orthorhombic GaCaSrSi (space group Amm2), Sc at the Ca position, 1/7 substitution; MACE-MPA-0 (machine-learned potential); substitutional energy 0.35 eV
TaCoGe (space group F-43m), Ni substituting for Co, 1 in 8; DFT-HSE06 (remark: doubtful: it includes the strain energy of another functional's geometry); substitutional energy 0.47 eV
L21 AlCo₂Mn, Ru at the Co position, 1/16 substitution; DFT-r2SCAN (remark: doubtful); substitutional energy 0.04 eV
PtSSe, Te at the Se position (site 2 of 3) in a sheet, 1/9 substitution; DFT-PBEsol; substitutional energy 0.24 eV
orthorhombic Ir₅La₂B₄ (space group Fmmm), Ru at the Ir position (site 2 of 3), 1/15 substitution; DFT-PBEsol; substitutional energy 0.01 eV
trigonal AlAuNiHf (space group P3̄m1), Ta at the Hf position, 1/8 substitution; MS-PBEl (remark: doubtful: it includes the strain energy of another functional's geometry); substitutional energy 1.32 eV
rhombohedral TiCaSb₂ (space group R3m), Sc at the Ca position, 1/7 substitution; DFT-PBEsol; substitutional energy 0.32 eV
tetragonal FeYC (space group P4₂/mmc), La at the Y position, 1/8 substitution; DFT-PBEsol; substitutional energy 0.85 eV
monoclinic ThLi₂Rb₂O₄ (space group C2/m), F at the O position (4-fold site), 1/16 substitution; DFT-HSE06 (remark: doubtful: it includes the strain energy of another functional's geometry); substitutional energy 0.78 eV
bixbyite In₂O₃ (space group Ia3̄), Cr at the In position (site 1 of 2), 1/16 substitution; DFT-r2SCAN; substitutional energy -1.12 eV
orthorhombic Ga₄Pt₃IrLa₂ (space group C222), Pb at the Ga position (site 2 of 3), 1/12 substitution; DFT-r2SCAN; substitutional energy 1.17 eV
orthorhombic ZnP₂O₄H₄ (space group Pmma), Cl at the O position (2-fold site), 1/16 substitution; HSE06+D3(BJ); substitutional energy 4.45 eV
TaS2 (space group R-3m), In substituting for Ta, 1 in 8; r2SCAN+D3(BJ); substitutional energy 2.50 eV
monoclinic V₂Mo₂S₅Se₃ (space group Pm), Nb at the vanadium position (next to 1 S and 5 Se), 1/4 substitution; SG4 (remark: doubtful: it includes the strain energy of another functional's geometry); substitutional energy -0.27 eV
tetragonal Pd₂V₅Ti (space group P4̄m2), Ta at the Ti position, 1/4 substitution; DFT-PBEsol; substitutional energy 0.51 eV
rock-salt InN (space group Fm3̄m), Zn at the In position, 1/16 substitution; PET-OMat-S (machine-learned potential); substitutional energy 0.71 eV